Within r2SCAN+D4, C2N2Se [Cmcm, no. 63] is found to have a net magnetic moment of 0.00 μB per atom. KAl(CO3)2 [R-3, no. 148] was studied in r2SCAN meta-GGA, where its net magnetic moment equals 0.00 μB per atom. Within r2SCANh, Cd3BeS4 [Pm, no. 6] is found to have a net magnetic moment of 0.00 μB per atom. Na4HgP2 [R-3m, no. 166] was studied in HSE06 hybrid DFT, where its net magnetic moment equals 0.00 μB per atom. Within r2SCAN+rVV10, spinel Lu2CdS4 is found to have a net magnetic moment of 0.00 μB per atom. Mn2RuOs [Fm-3m, no. 225] was studied in r2SCAN meta-GGA, where its net magnetic moment equals 1.54 μB per atom. Within r2SCAN meta-GGA, CaCo3O6 [Cm, no. 8] (remark: the magnetic order is undecided) is found to have a net magnetic moment of 0.00 μB per atom. Within r2SCAN+rVV10, LiCaBi [F-43m, no. 216] is found to have a net magnetic moment of 0.00 μB per atom. Within r2SCANh, Lu2ZnTiO6 [P2_1/c, no. 14] is found to have a net magnetic moment of 0.00 μB per atom. Within r2SCAN+rVV10, ordered CsCd0.5Zn0.5Cl3 [Fm-3m, no. 225] is found to have a net magnetic moment of 0.00 μB per atom. Sc2PdPt [Fm-3m, no. 225] was studied in DFT (PBE), where its net magnetic moment equals 0.00 μB per atom. Within r2SCAN meta-GGA, PbMnO3 [Pnma] is found to have a net magnetic moment of 0.00 μB per atom. CoCu3In2 [P6_3/mmc, no. 194] was studied in r2SCAN meta-GGA, where its net magnetic moment equals 0.00 μB per atom. Within DFT (PBE), CsLiPb2 [Fd-3m] is found to have a net magnetic moment of 0.00 μB per atom. NaC10 [Cmmm, no. 65] was studied in r2SCAN+rVV10, where its net magnetic moment equals 0.00 μB per atom. VFe6Ge6 [P6/mmm, no. 191] was studied in DFT (PBE), where its net magnetic moment equals 0.00 μB per atom. Hg2MnPt3Se6 [P-3m1, no. 164] was studied in r2SCAN meta-GGA, where its net magnetic moment equals 0.32 μB per atom. Within r2SCAN meta-GGA, ZrIn4 [Cmcm, no. 63] is found to have a net magnetic moment of 0.00 μB per atom. Within r2SCAN+U, Li3V7O10 [P1, no. 1] is found to have a net magnetic moment of 0.10 μB per atom. Within r2SCAN meta-GGA, Ti6Ga2Ge [P-62m] is found to have a net magnetic moment of 0.00 μB per atom. Within HSEsol, ordered Cs0.8Rb0.2Br [P4/mmm, no. 123] is found to have a net magnetic moment of 0.00 μB per atom. Within r2SCAN+rVV10, KLa2GaS5 [I4/mcm, no. 140] is found to have a net magnetic moment of 0.00 μB per atom. Within DFT (PBE), La4Mn3HfO12 [P-1, no. 2] is found to have a net magnetic moment of 0.00 μB per atom. stannite copper cadmium germanium sulfide was studied in HSEsol, where its net magnetic moment equals 0.00 μB per atom. Within r2SCAN+rVV10, rhenium pentafluoride [I4/m, no. 87] is found to have a net magnetic moment of 0.00 μB per atom. Within r2SCAN+rVV10, geikielite (MgTiO3) [R-3] is found to have a net magnetic moment of 0.00 μB per atom. Li2Cu2TeO6 [C2/m, no. 12] was studied in r2SCAN meta-GGA, where its net magnetic moment equals 0.00 μB per atom. LiBS2O8 [C2, no. 5] was studied in r2SCAN meta-GGA, where its net magnetic moment equals 0.00 μB per atom. Within r2SCAN meta-GGA, FeSc3O6 [Cm, no. 8] is found to have a net magnetic moment of 0.00 μB per atom. Ir3PtB4 [P63/mmc] was studied in r2SCAN meta-GGA, where its net magnetic moment equals 0.00 μB per atom. Within DFT (PBE), MnSe [P63mc] is found to have a net magnetic moment of 0.00 μB per atom. ZrMn4Ga2Sn [I4/mmm, no. 139] was studied in r2SCAN+rVV10, where its net magnetic moment equals 1.55 μB per atom.